First-principles data

When a neutral Se vacancy in Ag2HgGeSeS3 (Cm) (Se-rich) is calculated with HSE06 hybrid DFT, the formation enthalpy is 1.66 eV.
We ran r2SCAN meta-GGA on a neutral Ag monovacancy (V_Ag) in HgAgBa4GeSb (#123) (Ag-rich chemical potentials) and found that its formation enthalpy is -0.08 eV.
When a neutral O vacancy in NiHfO3 (R-3) (O-rich) is calculated with r2SCAN+U, the formation enthalpy is 6.47 eV.
When a neutral Cu monovacancy (V_Cu) in Cu2B2O3I2 (#5) (Cu-rich chemical potentials) is calculated with r2SCAN meta-GGA, the formation enthalpy is -0.14 eV.
When a neutral O vacancy in DyTm3O6 (Ibca) (O-rich) is calculated with r2SCAN meta-GGA, the formation enthalpy is 7.20 eV.
When a neutral Ba monovacancy (V_Ba) in AgBa2O3 (#71) (Ba-rich chemical potentials) is calculated with r2SCAN+rVV10, the formation enthalpy is 6.15 eV.
When a neutral N vacancy in Hf2GeN (P63/mmc) (N-rich) is calculated with r2SCAN meta-GGA, the formation enthalpy is 3.72 eV.
We ran r2SCAN meta-GGA on a neutral Cd monovacancy (V_Cd) in CdCsAs (#194) (Cd-rich chemical potentials) and found that its formation enthalpy is 2.09 eV.
We ran r2SCAN meta-GGA on a neutral Ni monovacancy (V_Ni) in Pt3Ni2Ta4 (#44) (Ni-rich chemical potentials) and found that its formation enthalpy is 1.60 eV.
We ran r2SCAN+rVV10 on a neutral S monovacancy (V_S) in Mg2Sr4Sb2S3 (#164) (S-rich chemical potentials) and found that its formation enthalpy is 5.33 eV.
When a neutral O monovacancy (V_O) in GaAlB2O6 (#148) (O-rich chemical potentials) is calculated with r2SCANh, the formation enthalpy is 6.70 eV.
When a neutral N monovacancy (V_N) in AlZr2N (#63) (N-rich chemical potentials) is calculated with r2SCAN meta-GGA, the formation enthalpy is 3.62 eV.
We ran r2SCAN meta-GGA on a neutral N monovacancy (V_N) in Al3InN4 (#31) (N-rich chemical potentials) and found that its formation enthalpy is 4.79 eV.
When a neutral Pd vacancy in PdGa2 (Im-3m) (Pd-rich) is calculated with r2SCAN meta-GGA, the formation enthalpy is -0.24 eV.
When a neutral Y vacancy in Y2Rh6B (Fm-3m) (Y-rich) is calculated with r2SCAN meta-GGA, the formation enthalpy is 5.75 eV.
We ran r2SCAN meta-GGA on a neutral O monovacancy (V_O) in delafossite AlAgO2 (#166) (O-rich chemical potentials) and found that its formation enthalpy is 5.01 eV.